Calculated properties

tetragonal TaNi6Ge (tantalum nickel germanide) in P4/mmm by DFT-PBEsol => near-Fermi-level density of states (DOS, window half-width ≈ 0.2 eV) 0.533 states/eV per atom
tetragonal Mn-Ni-Ga compound MnNi6Ga in P4/mmm, -0.8% [001] uniaxial strain by rMS-RPBEl => near-Fermi-level density of states (DOS, window half-width ≈ 0.2 eV) 0.588 states/eV per atom, DOS spin polarization near E_F -20.73 %, largest local magnetic moment (spin contribution) 3.406 μ_B
trigonal VTaSiC3 in P3m1, +1% [1-100] uniaxial strain by DFT-HSE06 => near-Fermi-level density of states (DOS, window half-width ≈ 0.2 eV) 0.312 states/eV per atom
monoclinic Zr2CoNiSi2 (zirconium cobalt nickel silicide) in C2/m, uniaxial ε_[100] = +1.5%, ε_⊥ = 0 by OFR2 => near-Fermi-level density of states (DOS, window half-width ≈ 0.2 eV) 0.601 states/eV per atom
tetragonal La-Cu compound La3Cu2 in I4/mmm by DFT-PBEsol => near-Fermi-level density of states (DOS, window half-width ≈ 0.2 eV) 1.108 states/eV per atom, Voigt–Reuss–Hill shear modulus 21.17 GPa, VRH Young's modulus 54.16 GPa, elastic modulus C11 74.38 GPa, elastic modulus C12 37.85 GPa, elastic modulus C13 27.08 GPa
rhombohedral Nb-W compound Nb2W5 in R-3m, -2% equibiaxial strain in (11-20) by DFT-r2SCAN => near-Fermi-level density of states (DOS, window half-width ≈ 0.2 eV) 0.391 states/eV per atom, strain energy 19.76 meV per atom, average in-plane stress (tensile positive) -9.680 GPa
tetragonal Y-Sc-Zn compound YScZn6 in P4/mmm by DFT (LDA) => near-Fermi-level density of states (DOS, window half-width ≈ 0.2 eV) 0.777 states/eV per atom
monoclinic NbWMoSe6 (niobium tungsten molybdenum selenide) in Cm by r2SCAN+rVV10 => near-Fermi-level density of states (DOS, window half-width ≈ 0.2 eV) 0.393 states/eV per atom
tetragonal Ru-Co-Cu-Al compound RuCoCuAl in P4mm by MVS => near-Fermi-level density of states (DOS, window half-width ≈ 0.2 eV) 0.846 states/eV per atom, average Fermi velocity 3.172 10⁵ m/s, DOS spin polarization near E_F -69.50 %, largest local magnetic moment (spin contribution) 1.467 μ_B
tetragonal Re-Pt-Zn compound RePt6Zn in P4/mmm by LDA+SOC => near-Fermi-level density of states (DOS, window half-width ≈ 0.2 eV) 0.738 states/eV per atom
tetragonal Ag-In compound Ag4In3 in I4/mmm, 20 GPa by DFT-r2SCAN => near-Fermi-level density of states (DOS, window half-width ≈ 0.2 eV) 0.247 states/eV per atom
CoIr in P3m1 by DFT (LDA) => near-Fermi-level density of states (DOS, window half-width ≈ 0.2 eV) 1.091 states/eV per atom, average Fermi velocity 3.473 10⁵ m/s, DOS spin polarization near E_F -19.09 %, largest local magnetic moment (spin contribution) 1.533 μ_B, MAE (positive for easy axis) -0.060 meV per atom, magnetocrystalline anisotropy energy density (positive for an easy axis) -0.771 MJ/m³
USb in Fm-3m by DFT-HSE06 => near-Fermi-level density of states (DOS, window half-width ≈ 0.2 eV) 0.193 states/eV per atom, DOS spin polarization near E_F 59.61 %, largest local magnetic moment (spin contribution) 2.768 μ_B; vs expt.: ordered moment 2.82 μB (for U, antiferromagnetic)
tetragonal CuSnSb2 (copper tin antimonide) in I-42d by WC => near-Fermi-level density of states (DOS, window half-width ≈ 0.2 eV) 0.524 states/eV per atom
tetragonal W-Co-Ni compound WCo2Ni in I-4m2 by DFT-r2SCAN => near-Fermi-level density of states (DOS, window half-width ≈ 0.2 eV) 0.698 states/eV per atom, average Fermi velocity 2.616 10⁵ m/s, DOS spin polarization near E_F 5.60 %, largest local magnetic moment (spin contribution) 1.461 μ_B
trigonal Nb-W compound Nb5W4 in P-3m1 by DFT-PBEsol => near-Fermi-level density of states (DOS, window half-width ≈ 0.2 eV) 0.687 states/eV per atom
tetragonal Mg-Zr-Zn compound MgZrZn in P4/nmm, constrained to the MgZrAg lattice by DFT-HSE06 => near-Fermi-level density of states (DOS, window half-width ≈ 0.2 eV) 0.550 states/eV per atom
orthorhombic Mo-Ni compound Mo4Ni in Fmmm by DFT (LDA) => near-Fermi-level density of states (DOS, window half-width ≈ 0.2 eV) 0.728 states/eV per atom
rhombohedral InBiS2 (indium bismuth sulfide) in R-3m, +1.6% equibiaxial strain in (0001) by DFT-PBEsol => near-Fermi-level density of states (DOS, window half-width ≈ 0.2 eV) 0.146 states/eV per atom, strain energy 4.000 meV per atom, average in-plane stress (tensile positive) 1.743 GPa
tetragonal Mn-Fe-Pd compound Mn5Fe4Pd in P4/mmm by DFT-PBEsol => near-Fermi-level density of states (DOS, window half-width ≈ 0.2 eV) 1.102 states/eV per atom, DOS spin polarization near E_F 48.02 %, largest local magnetic moment (spin contribution) 3.063 μ_B, MAE (positive for easy axis) -0.006 meV per atom, magnetocrystalline anisotropy energy density (positive for an easy axis) -0.080 MJ/m³, M_orb for the most magnetic atomic species 0.013 μ_B
PbZnSe2 in P4/mmm by MS-B86bl => near-Fermi-level density of states (DOS, window half-width ≈ 0.2 eV) 0.207 states/eV per atom, average Fermi velocity 7.138 10⁵ m/s
LuScNi2Ga4 in Amm2 by AM05 => near-Fermi-level density of states (DOS, window half-width ≈ 0.2 eV) 0.378 states/eV per atom
Sc5Ag4Cd in P4/mmm by r2SCAN-L => near-Fermi-level density of states (DOS, window half-width ≈ 0.2 eV) 0.859 states/eV per atom
orthorhombic Re-Pd-Pt compound RePd7Pt in Imm2 by DFT-r2SCAN => near-Fermi-level density of states (DOS, window half-width ≈ 0.2 eV) 0.993 states/eV per atom